Computed values

[rev-vdW-DF2] IrSeF in P3m1: lowest zone-centre optic mode frequency (negative when imaginary) = 185.2 cm⁻¹
[GGA-PBEsol] In4STe5 in #12: ΔE_f = -0.2 eV atom⁻¹
[r2SCAN+D3(BJ)] Pt3TeS3Se2 in #156: DOS near E_F (about ±0.2 eV) = 0.144 states/eV per atom
[r²SCAN] PdCuAg2K2S4 in #8: ΔE_f = -0.6 eV atom⁻¹